r2SCAN gives Sc5HfN6 (C2/m) an elastic constant (C11) of 463 GPa, an elastic constant (C12) of 107 GPa, an elastic constant (C13) of 103 GPa, an elastic constant (C22) of 465 GPa, an elastic constant (C23) of 103 GPa and an elastic constant (C33) of 467 GPa.
r2SCAN+U gives MgTi2O4 (P1) an elastic constant (C11) of 251 GPa, an elastic constant (C12) of 122 GPa, an elastic constant (C13) of 109 GPa, an elastic constant (C22) of 256 GPa, an elastic constant (C23) of 123 GPa and an elastic constant (C33) of 286 GPa.